Calculated properties

According to MS-B86bl, barium cadmium phosphide (Ba₂CdP₂) (Ibam) has a calculated bandgap energy of 1.1 eV. At the SCAN+rVV10 level, Ta3WMo8 (Immm) shows a calculated bandgap energy of 0.0 eV. According to HSE, a neutral missing technetium atom (v_Tc) in cesium technetium chloride (CsTcCl₆) (R-3m) (32-atom cell, from the pure elements) (remark: doubtful: it includes the strain energy of another functional's geometry) has an E_form of 9.6 eV. According to EV93, the (110) surface of RbLiO (Pnma) (9.2 Å film) has an electron affinity (EA) of 1.4 eV. According to r²SCAN, the (11-20) surface of YZrN2 (R-3m) (13.2 Å film) has a N(E) within ~0.2 eV of E_F of 0.343 states/eV per atom. According to r2SCAN+D3(BJ), tin replacing sulfur (Sn_S) in 2H-TaS₂ (25% Sn) has a lattice parameter a of 3.266 Å and a mean distance between the dopant and its 3 nearest neighbours of 2.979 Å. At the GGA-PBEsol level, the (100) surface of Rb2NiBr5 (I4mm) (18.6 Å film) shows a highest spin moment of any atom of 0.656 μ_B. At the optB88-vdW level, intermetallic Rh₄PtGa₅ (P4/mmm) (remark: doubtful: it includes the strain energy of another functional's geometry) shows a ΔH_f of -0.5 eV per atom.